{"compound": "tetragonal ordered Zn0.5Cd0.5Ge0.5Si0.5As2", "space_group": "#82", "method": "HISS", "enthalpy of mixing ΔH_mix from the I-42m end members Zn2GeSiAs4 and Cd2GeSiAs4 [meV per atom]": 6.995}